{"compound": "AlN", "system": "Be–S defect pair (Be_Al–S_N), charge +1, spin 1/2, about Cs symmetry, nucleus: Al with 4 N at 1.87 to 1.90 Å, 1.9 Å from the atom with the most spin, mean of 2 alike", "method": "DD-PBE0 on HSE06 geometries", "e²qQ/h of ²⁷Al [MHz]": 4.93, "spin density integrated over the atom's Voronoi cell [electrons]": -0.001}
{"compound": "reaction AlH3(N(CH3)3)* → AlH3* + N(CH3)3* on Al-terminated RuAl(100) precovered with 2.5 (EtCp) per nm²", "system": "1.61 nm² cell", "method": "harmonic transition-state theory on RPBE//rev-vdW-DF2", "remark": "the barrier may be too high, as the path starts above the reactants' lowest state; the layer rearranges into a higher form than its reference, and a lower one may exist; the search may have missed a lower arrangement of the layer; any barrier to entering the layer is left out; only an estimate, as no saddle converged; may be too fast, as any rise to the separated fragments isn't counted", "decadic logarithm of the reactive sticking coefficient at 300 °C in the absence of blocking by the layer": -11.5}
{"compound": "gaseous Si(OH)2(OEt)", "system": "name: ethoxodihydroxosilicon", "method": "G0W0@ωB97X-D3(BJ)//ωB97X-D3(BJ)", "remark": "not checked against measurements", "EB of occupied level 7 (numbered from the HOMO, degenerate levels grouped) [eV]": 13.3, "EB of occupied level 8 (numbered from the HOMO, degenerate levels grouped) [eV]": 13.7, "EB of occupied level 9 (numbered from the HOMO, degenerate levels grouped) [eV]": 13.8, "EB of occupied level 10 (numbered from the HOMO, degenerate levels grouped) [eV]": 14.0, "EB of occupied level 11 (numbered from the HOMO, degenerate levels grouped) [eV]": 14.7, "EB of occupied level 12 (numbered from the HOMO, degenerate levels grouped) [eV]": 14.7}
{"compound": "Ir", "space_group": "Fm-3m", "system": "cleavage through a sheet of Ti on Ir sites in the (111) plane, 3.91 Ti per nm² or 1 per 4 primitive cells of the plane, neutral cell, cut between atomic planes 2.22 Å apart", "method": "r²SCAN", "remark": "this method missed its lab check", "change in relaxed ideal work of fracture per Ti atom (energy at the new surface minus that in the bulk, negative if embrittling) [eV]": 0.43, "relative shift of the relaxed separation work from the pure-crystal value [%]": 5.4}
{"compound": "monoclinic ZrO2", "space_group": "P21/c", "system": "Nb–vacancy defect pair (Nb_Zr–V_O), charge -1, spin 1, on the O site with 4 Zr at a mean 2.21 Å, about C1 symmetry", "method": "HSE", "N↑ − N↓ summed over all Nb atoms [electrons]": 1.47, "N↑ − N↓ summed over all O atoms [electrons]": 0.39, "N↑ − N↓ summed over all Zr atoms [electrons]": 0.13}
{"compound": "Ga2O3 (amorphous)", "system": "O atom (bonded to 3 Ga; 2.94 Å from the defect) at an O vacancy holding two H (charge +2; as one H on metal and a hydroxyl; the missing O was bonded to 3 Ga; nearest metals Ga at 1.8 Å, Ga at 1.9 Å, Ga at 2.3 Å, Ga at 3.0 Å and Ga at 3.7 Å)", "method": "HSE06 on r²SCAN geometries", "remark": "such values missed their lab check; a learned potential made the glass", "¹⁷O quadrupole coupling constant (C_Q) [MHz]": 6.35}
{"compound": "GaSb", "system": "gallium–antimony divacancy (V_Ga–V_Sb), in its lowest form at each charge", "method": "HSE", "remark": "not checked against measurements", "minimum eigenvalue of the elastic dipole tensor P(q = -2), electron chemical potential at the VBM (positive for a defect that expands the host) [eV]": -19.5, "intermediate principal value of the elastic dipole tensor (positive = expansive) for charge state -2, Fermi level at the VBM [eV]": -9.0, "most positive principal value of the elastic dipole tensor for charge state -2, Fermi level pinned at the VBM (positive for an expansive defect) [eV]": -7.2}
{"compound": "GaAs", "system": "Ga–vacancy defect pair (Ga_As–V_As), charge +2, spin 1/2, about Cs symmetry", "method": "HSE", "remark": "probably depends on the cell's size", "N↑ − N↓ summed over all As atoms [electrons]": 0.41, "N↑ − N↓ summed over all Ga atoms [electrons]": 0.59}